* rhombohedral Ga1 Ir3 Y2 (R3̄m, No. 166), point defect Al_Ga, on 1 of 4 sublattice sites: HSE06 energy of substitution -0.54 eV
* LaPd2Ga (R-3m), In substituting for Ga, 1 in 8: MACE-MPA-0 (machine-learned potential) energy of substitution 0.33 eV